Simulation summary

PBEsol run on ZnBeS2 in #160, (11-20) slab, 7.2 Å thin film finished: conduction band minimum below the vacuum level = 3.27 eV